Computed values

Ca3NCl3 [Pm-3m], 2 GPa / GGA-PBEsol / calculated smallest direct gap 1.328 eV
KTlTeCl6 [P42/mmc], 4.5 GPa / HSE06@PBE / calculated smallest direct gap 3.011 eV